Calculated properties

## monoclinic TiMo₂NbTe₃Se₅ (space group Pm, monoclinic)
PET-OMat-S (machine-learned potential) results
remark: doubtful: it includes the strain energy of another functional's geometry
heat of formation: -0.62 eV/atom